Computed values

Within ωB97X-D3(BJ), gaseous Sn(N(CH3)2)3(CH3O) is found to have a dipole moment of 1.28 D.
Within ωB97X-D3(BJ), gaseous Cu(C2H5)(acac)I (acac: acetylacetonate) is found to have a dipole moment of 4.02 D.
Within ωB97X-D3(BJ), gaseous Si(CH3)3(N(C(CH3)(NCH(CH3)2))(CH(CH3)2)) is found to have a dipole moment of 2.24 D.
gaseous V(C11H21Si2)2 (C11H21Si2 has SMILES C[Si](C)(C)c1cc[c-]([Si](C)(C)C)c1) (from the crystalline phase in C2/c with Z_prim = 2) was studied in rev-vdW-DF2, where its dipole moment equals 0.01 D, its lowest harmonic wavenumber equals 23 cm-1 and its mean V-C bond length equals 2.261 Å.
gaseous Zr(CH3O)4 was studied in ωB97X-D3(BJ), where its dipole moment equals 0.01 D.
Within ωB97X-D3(BJ), gaseous CH3B(CH3)SiHClCH3 is found to have a dipole moment of 2.50 D.
Within ωB97X-D3(BJ), gaseous Hf(OOH)I3 is found to have a dipole moment of 2.14 D.
Within ωB97X-D3(BJ), gaseous WBr3I2 is found to have a dipole moment of 0.69 D.